PBEsol on HSE06 geometries predicts that zirconium on the gallium site in zincblende GaP [F4̄3m, No. 216] (charge -1, spin 1, about Td symmetry, nucleus: P with 4 Ga at 2.35 to 2.37 Å, 4.53 Å from the atom with the most spin, mean of 12 alike) (remark: a mean over unlike nuclei or directions; the isotropic part lacks core polarization; in a test radical the isotropic part was over 25% off the all-electron value) has an isotropic ³¹P hyperfine coupling a of -1.06 MHz and an axial ³¹P hyperfine coupling b (A∥ = a + 2b) of 0.59 MHz.